Q: What does binary-encounter-Bethe (BEB) theory on G0W0 levels//ωB97X-D3(BJ) give for gaseous Ge(OEt)4 (name: tetraethoxygermane) (remark: not checked against measurements)?
A: The σ_ion (total, electron impact, 100 eV) is 32.9 Å², the σ_ion (total, electron impact, 200 eV) is 26.7 Å², the σ_ion (total, electron impact, 500 eV) is 15.9 Å² and the σ_ion (total, electron impact, 1000 eV) is 9.67 Å².

Q: What does binary-encounter-Bethe (BEB) theory on G0W0 levels//ωB97X-D3(BJ) give for gaseous ZnEt(CF3) (name: ethyl(trifluoromethyl)zinc) (remark: not checked against measurements)?
A: The σ_ion (total, electron impact, 100 eV) is 13.8 Å², the σ_ion (total, electron impact, 200 eV) is 12.2 Å², the σ_ion (total, electron impact, 500 eV) is 7.95 Å² and the σ_ion (total, electron impact, 1000 eV) is 5.09 Å².

Q: What does binary-encounter-Bethe (BEB) theory on G0W0 levels//ωB97X-D3(BJ) give for gaseous AsBr3 (name: arsenic tribromide) (remark: not checked against measurements)?
A: The σ_ion (total, electron impact, 100 eV) is 15.4 Å², the σ_ion (total, electron impact, 200 eV) is 11.3 Å², the σ_ion (total, electron impact, 500 eV) is 6.27 Å² and the σ_ion (total, electron impact, 1000 eV) is 3.70 Å².

Q: What does binary-encounter-Bethe (BEB) theory on G0W0 levels//ωB97X-D3(BJ) give for gaseous ReO2Cl3 (name: trichlorodioxorhenium) (remark: not checked against measurements)?
A: The σ_ion (total, electron impact, 100 eV) is 16.7 Å², the σ_ion (total, electron impact, 200 eV) is 13.5 Å², the σ_ion (total, electron impact, 500 eV) is 8.02 Å² and the σ_ion (total, electron impact, 1000 eV) is 4.89 Å².